Within r2SCAN-D4//PBE0-D3(BJ), the gas-phase reaction Zr(OMe)4(NH3) → Zr(OMe)4 + NH3 (remark: not checked against measurements) is found to have a reaction enthalpy for bond cleavage at 298 K of 53.3 kJ mol⁻¹.